Calculated properties

* trigonal Ga$_{3}$P$_{2}$As (P3m1, no. 156), (0001) biaxial strain, ε = +1.5%: r²SCAN0 computed band gap E$_{g}$ 2.70 eV